Q: What does transition-state theory on r²SCAN+rVV10 give for one H2O molecule in low-density SiO2 glass (at one cell's bottleneck, centred 3.04 Å from the nearest atom of the undisturbed glass, closest contact H to O 2.51 Å) (remark: not checked against measurements; the glass is a bond-switching model; one of the path's saddles is unconfirmed, so the barrier may be too low; a lower path may be missing; uncertain by an order of magnitude or more; a real film may be far more permeable)?
A: The log10 permeability coefficient (mol m⁻¹ s⁻¹ Pa⁻¹) for that cell at 200 °C, dilute gas is -11.3, the log10 permeability coefficient (mol m⁻¹ s⁻¹ Pa⁻¹) for that cell at 400 °C, dilute gas is -11.9 and the log10 permeability coefficient (mol m⁻¹ s⁻¹ Pa⁻¹) for that cell at 900 °C, dilute gas is -12.3.

Task: estimate the harmonic transition-state theory on r²SCAN+rVV10//rev-vdW-DF2 result for the decomposition of surface-bound CH3CC to surface-bound CH2CC and hydrogen adatom on Ru(10-11) (remark: the same calculation in rev-vdW-DF2 missed its lab check on barriers).
Answer: log10 of the rate constant of the forward reaction in s⁻¹ at 200 °C 7.2, log10 of the rate constant of the forward reaction in s⁻¹ at 300 °C 8.1, log10 of the rate constant of the forward reaction in s⁻¹ at 400 °C 8.8 and log10 of the reverse rate coefficient in s⁻¹ per surface site at 300 °C, for unit coverages of the reacting species 6.1

Q: What does DFT-HSE06 give for Zr atom adsorbed on the surface of a freestanding 1T-ZrS2 monolayer (remark: a further charge may be stable)?
A: The most positive stable charge state is 2 e and the q_min (stable charge states) is -1 e.

Q: What does B2GP-PLYP-D3(BJ)//ωB97X-D3(BJ) give for the gas-phase dissociative electron attachment e⁻ + BH2(SiMe3) → BH2 + SiMe3⁻ (remark: not checked against measurements)?
A: The thermochemical threshold at 0 K is 2.85 eV.

Q: What does G0W0 from r²SCAN + r²SCAN relaxation energies give for Pb on Mg's site in MgO (Fm-3m) (remark: spin-orbit coupling matters here, and is left out; an unsure finite-size correction; the host's gap may be too narrow; not converged with the cell's size; not checked against measurements)?
A: The (+2/+1) level relative to the valence band maximum is 3.45 eV.

Q: What does HSE06 (partly with r²SCAN force constants) + T-matrix and Boltzmann transport give for substitutional lead on the gallium site (Pb_Ga) in gallium nitride (GaN) (charge +1, no free-carrier scattering, 1e20 defects/cm³) (remark: the same calculation in r2SCAN missed its lab check on dopants that give free carriers; the defect's scattering is probably a little low; from a small supercell, whose images affect the defect strongly)?
A: The mean phonon-defect scattering rate at 1 THz (force-constant perturbation only) is 0.013 ns⁻¹, the mean phonon-defect scattering rate at 1.5 THz (force-constant perturbation only) is 0.079 ns⁻¹, the mean phonon-defect scattering rate at 2 THz (force-constant perturbation only) is 0.29 ns⁻¹, the mean phonon-defect scattering rate at 3 THz (force-constant perturbation only) is 2.3 ns⁻¹, the mean phonon-defect scattering rate at 4 THz (force-constant perturbation only) is 28 ns⁻¹ and the mean phonon-defect scattering rate at 6 THz (force-constant perturbation only) is 22 ns⁻¹.

Task: estimate the r²SCAN-D4//PBE0-D3(BJ) result for the gas-phase reaction Al(CH3)2Cp → Al(cyclo[CCHCHCHCH])(CH3) + CH4 (remark: not checked against measurements).
Answer: ΔH_rxn at 298 K 203.7 kJ mol⁻¹

Task: estimate the optB88-vdW//rev-vdW-DF2 result for the NH2* adlayer on Si–Ti-terminated C54-TiSi2(131) (cell axes a < b < c) (1.11 nm² cell) (remark: not checked against measurements; lies above a mixture of thinner and denser layers in rev-vdW-DF2).
Answer: ΔEf per adsorbate at 12.7 nm^-2 vs. NH3(g) and H2(g), mean -0.41 eV

Task: estimate the PBEsol (partly with r²SCAN force constants) + T-matrix and Boltzmann transport result for Ti on In's site in zinc-blende InP (F-43m) (charge +1, no free-carrier scattering, 1e20 defects/cm³) (remark: the same calculation in r2SCAN missed its lab check on dopants that give free carriers; the defect's scattering is probably a little low).
Answer: phonon thermal conductivity kph at 300 K for a Casimir length of 20 nm 3.40 W/m·K, phonon thermal conductivity kph at 300 K for a Casimir length of 100 nm 6.99 W/m·K and phonon thermal conductivity kph at 300 K for a Casimir length of 1000 nm 13.2 W/m·K

Task: estimate the B2GP-PLYP-D3(BJ)//ωB97X-D3(BJ) result for gaseous Sn(vinyl)2 (name: divinyltin) (remark: not checked against measurements).
Answer: ionisation energy (vertical) 8.12 eV, adiabatic ionization energy 7.73 eV, vertical EA 0.82 eV, adiabatic electron affinity (AEA) 0.97 eV and vertical electron detachment energy of the anion 0.96 eV

Q: What does HSE06 on r²SCAN geometries give for a Zn atom (bonded to 4 O; 3.00 Å from the defect) at an O vacancy (charge 0; the missing O was bonded to 1 Ga and 2 Zn; nearest metals Ga at 1.6 Å, Zn at 1.6 Å, Zn at 2.8 Å, Zn at 3.0 Å and Zn at 3.3 Å) in In-Ga-Zn oxide (amorphous, 2:1:1 metal atomic ratio) (remark: such values missed their lab check; a learned potential made the glass)?
A: The C_Q(⁶⁷Zn) is -20.8 MHz.

Q: What does PBE0-D3(BJ)/SMD//B3LYP-D4 with no outer waters give for the aqueous conversion of [Hf(C3H2O4)(OH)2(H2O)3] (distorted pentagonal bipyramidal, singlet, ligand bound by 2 carboxyl O) to [Hf(C3H2O4)(OH)2(H2O)2] (octahedral, singlet, ligand bound by 2 carboxyl O) (balanced by liquid water; ligand, in any protonation state: malonate) (remark: not checked against measurements)?
A: The ΔG° at 25 °C is -16.6 kJ mol⁻¹.

Task: estimate the B2GP-PLYP-D3(BJ)//ωB97X-D3(BJ) result for the gas-phase dissociative ionization e⁻ + SiH2(thf) → SiH(thf) + H⁺ + 2 e⁻ (thf: tetrahydrofuran) (remark: not checked against measurements).
Answer: thermochemical threshold at 0 K 16.80 eV

Task: estimate the RPBE//rev-vdW-DF2 result for CN adsorbed on the Al-terminated θ-CuAl2(001) surface (remark: the same calculation in rev-vdW-DF2 missed its lab check; the surface itself rearranges).
Answer: formation energy relative to CH4(g), NH3(g) and H2(g) 2.54 eV

Task: estimate the DFT-HSE06 result for oxygen interstitial near the heterointerface of an amorphous HfO2 film on amorphous InGaZnO4 (0.5 Å into the amorphous HfO2 from interface 1, bonded to 1 Hf + 1 O + 1 Zn at charge 0, bonded to 1 Hf + 1 In + 1 Zn at charge -2, Fermi level at the VBM of amorphous InGaZnO4, against O2 molecules) (remark: one site in one model; its depth differs with its charge; not checked against measurements).
Answer: defect formation energy E_f for q = -1 3.12 eV

Task: estimate the DFT-r2SCAN result for antipolar orthorhombic (Pbca) HfO2 with Ti on 18.8% of the cation sites (stress-free, one quasi-random Hf26Ti6O64 cell) (remark: not checked against measurements).
Answer: pseudocubic lattice parameter, shortest axis 4.949 Å, middle pseudocubic lattice parameter 5.018 Å and longest pseudocubic lattice parameter 5.181 Å

Q: What does DFT-r2SCAN give for an H atom (of a hydroxyl; nearest O at 0.966 and 2.47 Å; its O has Ga at 1.88 Å (which has 4 O), In at 2.15 Å (5 O)) at interstitial H (charge +1; as a hydroxyl; nearest metals Ga at 2.4 Å, In at 2.6 Å, Zn at 3.2 Å, Zn at 3.4 Å and Ga at 3.8 Å) in amorphous InGaZnO4 of low density (5.24 g/cm³) (remark: such values missed their lab check, which had only other elements; a learned potential made the glass; the structure isn't a minimum in HSE06)?
A: The ²H quadrupolar coupling constant (C_Q) is 0.298 MHz and the quadrupolar asymmetry is 0.09.

Q: What does PBE0-D3(BJ)//ωB97X-D3(BJ) give for gaseous MoCp (name: (cyclopentadienyl)molybdenum)?
A: The ionisation energy (vertical) is 6.13 eV and the adiabatic ionization energy is 5.79 eV.

Q: What does rev-vdW-DF2 give for Ir(PF3) on the Al/Ir-terminated (110) surface of IrAl?
A: The smallest bond length between Ir of the adsorbate and Al of the surface is 2.37 Å, the minimum Ir(ads)-Ir(surf) bond distance is 2.69 Å, the d_Ir–P of the adsorbed species is 2.18 Å and the d_F–P of the adsorbed species is 1.58 Å.

Task: estimate the PBEsol ΔSCF on r²SCAN+rVV10 geometries result for a surface Al atom (bonded to 6 Ru and 3 Al, and to Ru of the adsorbate; 0.1 Å above the adsorbate-free surface's top heavy atom) beside intact adsorbed Ru(EtCp)2 on bare (110) face of RuAl (coverage 1.00 per nm²) (remark: its lab check passed, but had no case like this; partly dissociated, with a bond stretched by over 18%; at best metastable, as a reacted form is lower).
Answer: XPS chemical shift of Al 2p3/2 from the substrate component 0.30 eV

Q: What does PBE0-D3(BJ)/SMD//B3LYP-D4 with no outer waters and a literature proton hydration energy give for the half-reaction [Co(OH)2(H2O)4]⁺(aq) + e⁻ → [Co(OH)2(H2O)4](aq) (remark: the same calculation in ωB97M-V/SMD missed its lab check; the method's mean absolute error on like measurements is 0.38 V)?
A: The standard reduction potential vs. SHE is 1.23 V.

Task: estimate the CCSD(T)//ωB97X-D3(BJ) result for the gas-phase dissociative electron attachment e⁻ + Si(iBu)F2 → SiF2⁻ + iBu (remark: not checked against measurements).
Answer: thermochemical threshold at 0 K 1.38 eV

Task: estimate the DFT-r2SCAN result for L12 Pd3Sc (remark: not checked against measurements).
Answer: ρλ at constant λ 12.0 ×10⁻¹⁶ Ω m²

Q: What does ωB97M-V/SMD//B3LYP-D4 with no outer waters give for aqueous [PtCl3(OH)]²⁻ (square planar, singlet)?
A: The lowest Wiberg index of any platinum–chlorine bond is 0.43, the Pt–Cl Wiberg bond index (highest value) is 0.45 and the WBI(Pt–OH) is 0.45.

Q: What does a collision-limit estimate on r²SCAN-D4//PBE0-D3(BJ) with Lindemann falloff give for the gas-phase reaction Al(N(CH3)2)2(EtCp) → Al(N(CH3)2)(EtCp) + N(CH3)2 (remark: not checked against measurements)?
A: The log10 of the upper limit to the rate constant in s⁻¹ at 300 °C in 100 Pa of N2 is -8.8.

Task: estimate the rev-vdW-DF2 on r²SCAN+rVV10 geometries result for one Cl2 molecule in borophosphosilicate glass with three B and two P to 14 Si (modelled as Si28B6P4O75) (at one cell's lowest site, centred 2.73 Å from the nearest atom of the undisturbed glass, closest contact Cl to O 2.93 Å) (remark: not checked against measurements; the glass is a bond-switching model).
Answer: gas insertion energy E_ins (w.r.t. the free gas, negative for binding) -0.35 eV

Q: What does transition-state theory on rev-vdW-DF2 on r²SCAN+rVV10 geometries give for one NH3 molecule in hydrogenated amorphous silicon carbonitride (SiCN:H) with 39% H (modelled as Si36N22C28H54) (remark: not checked against measurements; the glass is a bond-switching model; uncertain by an order of magnitude or more; a real film may be far more permeable; in some cells a lower path may be missing)?
A: The decadic logarithm of the gas permeability coefficient in mol/(m s Pa), low-concentration limit, 200 °C, median of 5 model cells is -19.4 and the decadic logarithm of the gas permeability coefficient in mol/(m s Pa), low-concentration limit, 400 °C, median of 5 model cells is -18.1.

Task: estimate the LAK on r²SCAN geometries result for a Ga atom (bonded to 5 O; 3.24 Å from the defect) at an O vacancy holding one H (charge -1; as H on metal; the missing O was bonded to 3 In and 1 Ga; nearest metals In at 2.0 Å, Ga at 2.1 Å, In at 2.2 Å, In at 2.4 Å and Ga at 3.2 Å) in amorphous oxide of In and Ga in the atomic ratio 1:1 (remark: such values missed their lab check; a learned potential made the glass; it may ionize in a larger cell; metals trap two of the electrons, and in HSE06 such forms are almost never as stable as charge +1).
Answer: ⁷¹Ga quadrupolar coupling constant C_Q -13.4 MHz

Q: What does harmonic transition-state theory on r²SCAN+rVV10//rev-vdW-DF2 give for the surface reaction SiFN(CH3)2_ads → SiN(CH3)2_ads + F_ads on NiSi(111), Ni/Si termination (remark: the same calculation in rev-vdW-DF2 missed its lab check on barriers; the surface itself rearranges)?
A: The log10 of the rate constant of the forward reaction in s⁻¹ at 200 °C is 2.6, the log10 of the rate constant of the forward reaction in s⁻¹ at 300 °C is 4.5 and the log10 of the rate constant of the forward reaction in s⁻¹ at 400 °C is 5.9.

Task: estimate the DFT-r2SCAN result for Y on Mg's site in rutile MgF2 (P42/mnm).
Answer: Q_Bader(Y), q = +1 2.41 e

Task: estimate the scalar-relativistic MP2 result for an isolated pair of neutral La and Tl atoms (lowest electronic state found, relative to the separate atoms) (remark: not checked against measurements).
Answer: energy relative to the separated atoms at R = 1.1 Å 239.9 eV

Task: estimate the r²SCAN+rVV10//rev-vdW-DF2 result for CH2 adsorbed on the (110) facet of Mo3Si with Si as the terminating layer (remark: the same calculation in rev-vdW-DF2 missed its lab check).
Answer: reaction energy of formation from gaseous CH4 and gaseous H2 0.98 eV